DFT results

| Formula | Theory | Fluorine-silicon distance in the activated complex (bond being broken) [Å] | Imaginary frequency of the transition state (magnitude, rigid slab) [1/cm] | Q_ads^TS (Bader, net) [e] | ΔZPE‡ (forward) [eV] |
|---|---|---|---|---|---|
| surface reaction SiFI3(a) → SiI3(a) + F(a) on the Si termination of hexagonal MoSi2(10-11) | rev-vdW-DF2 | 1.76 | 55 | -0.40 | -0.04 |